Task: estimate the r2SCAN result for Al4GaZn7 (P-3m1, no. 164).
Answer: Zn–Zn nearest-neighbor distance 2.67 Å, shortest Zn–Al bond length 2.73 Å and shortest Zn–Ga bond length 2.77 Å

Task: estimate the r2SCAN+rVV10 result for TaCs2SI5 (I4mm, no. 107).
Answer: shortest Ta–S bond length 2.18 Å, shortest Ta–I bond length 2.79 Å and shortest Cs–I bond length 3.99 Å

Q: What does r2SCAN give for Mg14SnSi (P-6m2)?
A: The shortest Mg–Si bond length is 3.06 Å, the Mg–Mg nearest-neighbor distance is 3.08 Å and the shortest Mg–Sn bond length is 3.14 Å.

Task: estimate the r2SCAN+rVV10 result for ordered ZrI1.5Cl1.5 (P-62m, no. 189).
Answer: shortest Zr–Cl bond length 2.58 Å and shortest Zr–I bond length 2.88 Å

Q: What does r2SCAN give for Zr5Rh6In (Immm)?
A: The shortest Zr–Rh bond length is 2.77 Å and the shortest Rh–In bond length is 2.87 Å.

Task: estimate the r2SCAN result for Ti2Zn (Cmcm).
Answer: Zn–Zn nearest-neighbor distance 2.76 Å, shortest Ti–Zn bond length 2.79 Å and Ti–Ti nearest-neighbor distance 2.80 Å

Task: estimate the r2SCAN result for InCu10Sr (Pmmm, no. 47).
Answer: Cu–Cu nearest-neighbor distance 2.43 Å, shortest Cu–In bond length 2.69 Å and shortest Sr–Cu bond length 2.99 Å

Task: estimate the r2SCAN result for GaLiFr2F6 (P-3m1, no. 164).
Answer: shortest Ga–F bond length 1.90 Å, shortest Li–F bond length 2.03 Å and shortest Fr–F bond length 3.21 Å

Q: What does r2SCAN give for Fe8TaSc3 (R3m, no. 160)?
A: The Fe–Fe nearest-neighbor distance is 2.45 Å, the shortest Sc–Fe bond length is 2.87 Å and the shortest Ta–Fe bond length is 2.87 Å.

Task: estimate the r2SCAN result for YbB2H8 (P42/m, no. 84).
Answer: shortest B–H bond length 1.21 Å and shortest Yb–H bond length 2.28 Å

Q: What does r2SCAN+U give for FeKRb2OF5 (I4mm, no. 107)?
A: The shortest Fe–O bond length is 1.66 Å, the shortest Fe–F bond length is 1.90 Å, the shortest K–F bond length is 2.50 Å and the shortest Rb–F bond length is 3.07 Å.

Q: What does r2SCAN give for SnLuLi (P63mc, no. 186)?
A: The shortest Li–Sn bond length is 2.67 Å, the shortest Li–Lu bond length is 3.06 Å and the shortest Lu–Sn bond length is 3.11 Å.

Task: estimate the r2SCAN+rVV10 result for AuBiBr6 (P-1, no. 2).
Answer: shortest Au–Br bond length 2.44 Å and shortest Bi–Br bond length 2.78 Å

Q: What does r2SCAN+rVV10 give for MnYB (P4/nmm, no. 129)?
A: The shortest Mn–B bond length is 2.11 Å and the shortest Y–B bond length is 2.81 Å.

Q: What does r2SCAN+U give for Ti2Cu2Nd2Ba2O11 (P4/mmm, no. 123)?
A: The shortest Ti–O bond length is 1.85 Å, the shortest Cu–O bond length is 1.97 Å, the shortest Nd–O bond length is 2.48 Å and the shortest Ba–O bond length is 2.79 Å.

Task: estimate the r2SCAN+rVV10 result for C8H9CuF8N4Sb (P4/nmm, no. 129).
Answer: shortest C–H bond length 1.08 Å, shortest H–F bond length 1.13 Å, shortest C–N bond length 1.34 Å, shortest Sb–F bond length 1.89 Å and shortest Cu–N bond length 2.02 Å